{"compound": "TaMo3Se7Te", "space_group": "P3m1", "system": "Br substituting for Te (BrTe), 1 in 4", "method": "r²SCAN", "remark": "doubtful: the cells may differ in a second way, such as a distortion that only some of them made, so their differences needn't come from the stated change", "density of states N(E) averaged over approximately E_F ± 0.4 eV [states/eV per atom]": 0.250}
{"compound": "Co3NiO8", "space_group": "R-3m", "system": "neutral Ni-on-Co antisite, 24-atom cell", "method": "r²SCAN+rVV10", "remark": "doubtful: the cells may differ in a second way, such as a distortion that only some of them made, so their differences needn't come from the stated change", "density of states N(E) averaged over approximately E_F ± 0.4 eV [states/eV per atom]": 0.222, "spin polarisation of the electronic states near the Fermi level [%]": -75.73, "max. atomic spin moment m_s [Bohr magnetons]": 0.924}
{"compound": "La5FeAg2", "space_group": "Pbam", "method": "vdW-DF3-opt2", "density of states N(E) averaged over approximately E_F ± 0.4 eV [states/eV per atom]": 1.141}
{"compound": "Mo5Ge3", "space_group": "C2/c", "system": "Bi substituting for Ge (next to 10 Mo), 1 in 12", "method": "LDA", "density of states N(E) averaged over approximately E_F ± 0.4 eV [states/eV per atom]": 0.728}